formula	system	functional	remark	segregation energy from the same sort of site in bulk CuAl2 (negative if bound) (most stable site) [eV]
Sn substituted for Cu at the (211) twin boundary of the θ phase CuAl2	1.36 solute atoms per nm²	RPBE	not checked against measurements; may include another fault beside the boundary; a lower, rearranged form isn't counted	-0.32